Computed values

Compound; Case; Functional; Remark; CQ(¹⁴N) [MHz]; Spin-up minus spin-down electron count in the atom's Voronoi cell [electrons]
hexagonal gallium mononitride; missing gallium atom paired with the fluorine interstitial (V_Ga–Fᵢ), charge +1, spin 3/2, about C3v symmetry, nucleus: N with 3 Ga at 1.92 to 1.93 Å, with the most spin, mean of 3 alike; r2SCAN on HSE06 geometries; "a state with opposed spins is lower; the ground state is unsure"; 4.14; 0.850
β-trisilicon tetranitride; hydrogen interstitial paired with the hydrogen interstitial (Hᵢ–Hᵢ), charge -1, spin 1/2, about Cs symmetry, nucleus: N with 3 Si at 1.70 to 1.74 Å, 1.74 Å from the atom with the most spin; r2SCAN on HSE06 geometries; this charge is never the stable one; -1.83; 0.090